{"formula": "α-cristobalite SiO2(101) with 4.9 single silanols per nm²", "case": "C atom (in a molecule with no bond to the surface; bonded to 2 H, N and C; one of 2 alike) of intact adsorbed SiMe3(NEt2), coverage 0.61 per nm²", "xc": "r2SCAN+rVV10", "d(C–H) [Å]": 1.09, "d(C–N) [Å]": 1.48, "carbon–carbon bond length [Å]": 1.52, "z coordinate relative to the highest non-hydrogen atom of the slab without adsorbate [Å]": 1.7}